Calculated properties

r2SCAN+rVV10 predicts that a free-standing (100) slab of polar orthorhombic (Pca21) ZrO<sub>2</sub> with 6 cation layers (P ∥ c, 1 H<sub>2</sub>O(ads) per face, 26 Å² cell) (remark: not checked against measurements) has a surface excess stress parallel to the cell edge of length 5.06 Å (positive values indicate tension) of -0.85 N/m, a surface stress σ<sub>s</sub> perpendicular to the 5.06 Å cell vector (negative if compressive) of -0.89 N/m and an absolute off-diagonal component of the surface stress tensor, with one axis along the 5.06 Å cell edge of 1.63 N/m. r2SCAN+rVV10 predicts that a freestanding (001)-oriented tetragonal Hf<sub>0.5</sub>Zr<sub>0.5</sub>O<sub>2</sub> (P42/nmc) thin film with a thickness of 6 cation layers (3.6 x 3.6 x 5.2 Å reference cell for hkl, interleaved Hf and Zr planes, top and bottom surfaces each with 2 H<sub>2</sub>O adsorbed per 26 Å² cell) (remark: not checked against measurements; it may have no barrier to the lower form; only metastable) has a surface excess stress parallel to the cell edge of length 5.06 Å (positive values indicate tension) of -2.63 N/m, a surface stress σ<sub>s</sub> perpendicular to the 5.06 Å cell vector (negative if compressive) of 0.48 N/m and an absolute off-diagonal component of the surface stress tensor, with one axis along the 5.06 Å cell edge of 1.49 N/m.